Formula & Case & Functional & Ga–N(amine) Wiberg bond index & Ga–OH₂ bond order (Wiberg) \\
\hline
[Ga(C$_{3}$H$_{10}$N$_{2}$)(H$_{2}$O)$_{4}$]³⁺ in aqueous solution & octahedral, singlet, ligand bound by 2 amine N; ligand, in any protonation state: 1,3-diaminopropane & ωB97M-V/SMD//B3LYP-D4 with no outer waters & 0.48 & 0.38 \\